Computed values

RuHfK2O6 in Fm-3m, #225; HSE06 (remark: doubtful: it includes the strain energy of another functional's geometry); ΔEf -1.86 eV per atom
CuLiSc2O4 in R-3m, #166, 1 + 1 superlattice; revTPSS (remark: doubtful: it includes the strain energy of another functional's geometry); ΔEf -2.58 eV per atom